First-principles data

PBEsol predicts that the (10-10) surface plane of Sc3CoAl3Sn2 in P-62m (film 18.0 angstroms in thickness) has an electronic DOS in a window of about ±0.2 eV centered on the Fermi energy of 0.428 states/eV per atom.